Calculated properties

According to r2SCAN+SOC, electrons in BaTiV2O8 (P-3m1) has a highest power factor normalised by the relaxation time at room temperature of 11 ×10¹⁰ W/(m K² s), a highest power factor normalised by the relaxation time at 600 K of 25 ×10¹⁰ W/(m K² s) and a highest power factor normalised by the relaxation time at 900 K of 35 ×10¹⁰ W/(m K² s).

According to HSE06+SOC, mobile electrons in Hg$_3$CdSe$_4$ (Pmn2$_1$) has a highest power factor normalised by the relaxation time at room temperature of 0.62 ×10¹⁰ W/(m K² s), a highest power factor normalised by the relaxation time at 600 K of 1.8 ×10¹⁰ W/(m K² s) and a highest power factor normalised by the relaxation time at 900 K of 3.7 ×10¹⁰ W/(m K² s).

According to HSE06+SOC, electrons in BaHI (P4/nmm) has a peak thermoelectric power factor per relaxation time at 900 K for a thermopower magnitude of 100 μV/K or more of 16 ×10¹⁰ W/(m K² s).

At the HSE06+SOC level, holes in CuP4N7 (Pmn21) shows a highest power factor normalised by the relaxation time at room temperature of 18 ×10¹⁰ W/(m K² s), a highest power factor normalised by the relaxation time at 600 K of 27 ×10¹⁰ W/(m K² s) and a highest power factor normalised by the relaxation time at 900 K of 27 ×10¹⁰ W/(m K² s).

According to HSE06+SOC, mobile electrons in K$_2$CdPb (Cmcm) has a highest power factor normalised by the relaxation time at room temperature of 10 ×10¹⁰ W/(m K² s), a highest power factor normalised by the relaxation time at 600 K of 28 ×10¹⁰ W/(m K² s) and a highest power factor normalised by the relaxation time at 900 K of 45 ×10¹⁰ W/(m K² s).

According to r2SCAN+SOC, holes in Sr3B2S6 (C2/c) has a highest power factor normalised by the relaxation time at room temperature of 14 ×10¹⁰ W/(m K² s), a highest power factor normalised by the relaxation time at 600 K of 23 ×10¹⁰ W/(m K² s) and a highest power factor normalised by the relaxation time at 900 K of 30 ×10¹⁰ W/(m K² s).

According to r2SCAN+SOC, mobile electrons in CaTiWO$_6$ (P$\bar{3}$1c) (remark: The electrons are so heavy that they may hop rather than move in bands, which the calculation assumes) has a highest power factor normalised by the relaxation time at room temperature of 5.8 ×10¹⁰ W/(m K² s), a highest power factor normalised by the relaxation time at 600 K of 9.0 ×10¹⁰ W/(m K² s) and a highest power factor normalised by the relaxation time at 900 K of 10 ×10¹⁰ W/(m K² s).

According to r2SCAN+SOC, positive charge carriers (holes) in HfZnPN (R$\bar{3}$m) (remark: The undoped crystal's own electrons and holes change the coefficient by 10 μV/K or more up to 10¹⁹ per cm³ at 600 K and up to 10²⁰ at 900 K, and the second set's often at heavier doping and lower temperature too. Those values hang on the gap, and on giving electrons and holes the same relaxation time. r2SCAN usually makes a gap too narrow. HSE06 gives these bands a gap of 0.78 eV) has a highest power factor normalised by the relaxation time at room temperature of 7.3 ×10¹⁰ W/(m K² s), a highest power factor normalised by the relaxation time at 600 K of 20 ×10¹⁰ W/(m K² s) and a highest power factor normalised by the relaxation time at 900 K of 31 ×10¹⁰ W/(m K² s).

According to r2SCAN+SOC, electrons in Rb2SnAs2 (Ibam) has a highest power factor normalised by the relaxation time at room temperature of 24 ×10¹⁰ W/(m K² s), a highest power factor normalised by the relaxation time at 600 K of 43 ×10¹⁰ W/(m K² s) and a highest power factor normalised by the relaxation time at 900 K of 56 ×10¹⁰ W/(m K² s).

According to r2SCAN+SOC, mobile electrons in PbVO$_3$Cl (Pnma) has a highest power factor normalised by the relaxation time at room temperature of 8.6 ×10¹⁰ W/(m K² s), a highest power factor normalised by the relaxation time at 600 K of 9.5 ×10¹⁰ W/(m K² s) and a highest power factor normalised by the relaxation time at 900 K of 8.7 ×10¹⁰ W/(m K² s).

At the r2SCAN+SOC level, positive charge carriers (holes) in half-Heusler HfIrBi (F$\bar{4}$3m) (remark: The undoped crystal's own electrons and holes change the coefficient by 10 μV/K or more up to 10¹⁹ per cm³ at 300 K, up to 10²⁰ at 600 K and up to 10²⁰ at 900 K, and the second set's often at heavier doping and lower temperature too. Those values, of which some even have their sign reversed, hang on the gap, and on giving electrons and holes the same relaxation time. HSE06 gives these bands no gap) shows a highest power factor normalised by the relaxation time at room temperature of 6.6 ×10¹⁰ W/(m K² s), a highest power factor normalised by the relaxation time at 600 K of 25 ×10¹⁰ W/(m K² s) and a highest power factor normalised by the relaxation time at 900 K of 51 ×10¹⁰ W/(m K² s).

At the HSE06+SOC level, mobile electrons in Cs$_2$SiP$_2$ (Ibam) shows a highest power factor normalised by the relaxation time at room temperature of 22 ×10¹⁰ W/(m K² s), a highest power factor normalised by the relaxation time at 600 K of 47 ×10¹⁰ W/(m K² s) and a highest power factor normalised by the relaxation time at 900 K of 64 ×10¹⁰ W/(m K² s).

At the HSE06+SOC level, positive charge carriers (holes) in InOCl (Pmmn) shows a highest power factor normalised by the relaxation time at room temperature of 33 ×10¹⁰ W/(m K² s), a highest power factor normalised by the relaxation time at 600 K of 55 ×10¹⁰ W/(m K² s) and a highest power factor normalised by the relaxation time at 900 K of 64 ×10¹⁰ W/(m K² s).

At the r2SCAN+SOC level, holes in SrCuScSe2S (Cmcm) (remark: The undoped crystal's own electrons and holes change the coefficient by 10 μV/K or more up to 10¹⁸ per cm³ at 900 K, and the second set's often at heavier doping and lower temperature too. Those values hang on the gap, and on giving electrons and holes the same relaxation time. r2SCAN usually makes a gap too narrow. HSE06 gives these bands a gap of 1.57 eV) shows a highest power factor normalised by the relaxation time at room temperature of 5.7 ×10¹⁰ W/(m K² s), a highest power factor normalised by the relaxation time at 600 K of 19 ×10¹⁰ W/(m K² s) and a highest power factor normalised by the relaxation time at 900 K of 33 ×10¹⁰ W/(m K² s).

At the r2SCAN+SOC level, mobile electrons in Dy$_2$O$_2$S (P$\bar{3}$m1) shows a highest power factor normalised by the relaxation time at room temperature of 6.6 ×10¹⁰ W/(m K² s), a highest power factor normalised by the relaxation time at 600 K of 19 ×10¹⁰ W/(m K² s) and a highest power factor normalised by the relaxation time at 900 K of 37 ×10¹⁰ W/(m K² s).

At the r2SCAN+SOC level, positive charge carriers (holes) in Cs(NH$_3$)NH$_2$ (Pnma) (remark: The holes are so heavy that they may hop rather than move in bands, which the calculation assumes) shows a highest power factor normalised by the relaxation time at room temperature of 13 ×10¹⁰ W/(m K² s), a highest power factor normalised by the relaxation time at 600 K of 15 ×10¹⁰ W/(m K² s) and a highest power factor normalised by the relaxation time at 900 K of 14 ×10¹⁰ W/(m K² s).

At the HSE06+SOC level, mobile electrons in AlPS$_4$ (P222) shows a highest power factor normalised by the relaxation time at room temperature of 12 ×10¹⁰ W/(m K² s), a highest power factor normalised by the relaxation time at 600 K of 22 ×10¹⁰ W/(m K² s) and a highest power factor normalised by the relaxation time at 900 K of 26 ×10¹⁰ W/(m K² s).

At the HSE06+SOC level, mobile electrons in Sr$_2$Al$_2$SiO$_7$ (P2$_1$) shows a highest power factor normalised by the relaxation time at room temperature of 2.7 ×10¹⁰ W/(m K² s), a highest power factor normalised by the relaxation time at 600 K of 7.7 ×10¹⁰ W/(m K² s) and a highest power factor normalised by the relaxation time at 900 K of 14 ×10¹⁰ W/(m K² s).

At the HSE06+SOC level, positive charge carriers (holes) in Sr$_2$ZnSbN (P2$_1$/m) shows a highest power factor normalised by the relaxation time at room temperature of 5.6 ×10¹⁰ W/(m K² s), a highest power factor normalised by the relaxation time at 600 K of 19 ×10¹⁰ W/(m K² s) and a highest power factor normalised by the relaxation time at 900 K of 33 ×10¹⁰ W/(m K² s).

At the r2SCAN+SOC level, positive charge carriers (holes) in HgCdSe$_2$ (Cm) (remark: The undoped crystal's own electrons and holes change the coefficient by 10 μV/K or more up to 10¹⁹ per cm³ at 300 K, up to 10¹⁹ at 600 K and up to 10²⁰ at 900 K, and the second set's often at heavier doping and lower temperature too. Those values, of which some even have their sign reversed, hang on the gap, and on giving electrons and holes the same relaxation time. r2SCAN usually makes a gap too narrow. HSE06 gives these bands a gap of 0.54 eV) shows a highest power factor normalised by the relaxation time at room temperature of 8.2 ×10¹⁰ W/(m K² s), a highest power factor normalised by the relaxation time at 600 K of 26 ×10¹⁰ W/(m K² s) and a highest power factor normalised by the relaxation time at 900 K of 47 ×10¹⁰ W/(m K² s).

According to HSE06+SOC, positive charge carriers (holes) in tetragonal ADA (NH$_6$AsO$_4$) (remark: The holes are so heavy that they may hop rather than move in bands, which the calculation assumes) has a highest power factor normalised by the relaxation time at room temperature of 12 ×10¹⁰ W/(m K² s), a highest power factor normalised by the relaxation time at 600 K of 11 ×10¹⁰ W/(m K² s) and a highest power factor normalised by the relaxation time at 900 K of 9.6 ×10¹⁰ W/(m K² s).

According to r2SCAN+SOC, positive charge carriers (holes) in Sb$_2$S$_3$ (P2$_1$/c) has a highest power factor normalised by the relaxation time at room temperature of 13 ×10¹⁰ W/(m K² s), a highest power factor normalised by the relaxation time at 600 K of 23 ×10¹⁰ W/(m K² s) and a highest power factor normalised by the relaxation time at 900 K of 28 ×10¹⁰ W/(m K² s).

According to r2SCAN+SOC, mobile electrons in La$_3$NS$_3$ (Pnma) has a highest power factor normalised by the relaxation time at room temperature of 3.4 ×10¹⁰ W/(m K² s), a highest power factor normalised by the relaxation time at 600 K of 9.3 ×10¹⁰ W/(m K² s) and a highest power factor normalised by the relaxation time at 900 K of 15 ×10¹⁰ W/(m K² s).

At the HSE06+SOC level, mobile electrons in CuGa$_3$As$_2$Se$_2$ (P$\bar{4}$m2) shows a highest power factor normalised by the relaxation time at room temperature of 3.0 ×10¹⁰ W/(m K² s), a highest power factor normalised by the relaxation time at 600 K of 11 ×10¹⁰ W/(m K² s) and a highest power factor normalised by the relaxation time at 900 K of 25 ×10¹⁰ W/(m K² s).